First-principles data

hexagonal Co (P6$_{3}$/mmc), decohesion at a (0001) layer of bismuth atoms substituting for cobalt, bismuth sheet concentration 4.78/nm², equivalent to 1 in every 4 primitive planar cells, neutral supercell, split at an interlayer distance of 1.98 Å by PBEsol → unrelaxed E$_{sep}$ (opening δ = 0.25 Å) 0.320 J/m^2, unrelaxed E$_{sep}$ (opening δ = 0.45 Å) 0.812 J/m^2, unrelaxed E$_{sep}$ (opening δ = 0.51 Å) 0.971 J/m^2, unrelaxed E$_{sep}$ (opening δ = 0.65 Å) 1.338 J/m^2, unrelaxed E$_{sep}$ (opening δ = 0.9 Å) 1.930 J/m^2, unrelaxed E$_{sep}$ (opening δ = 1.4 Å) 2.780 J/m^2
alpha-CaF$_{2}$, silver at an interstitial site (Ag$_{i}$), ground-state configuration along the migration path by HSE06 (remark: not checked against measurements) → relaxation volume of the defect with charge 0 26.4 Å^3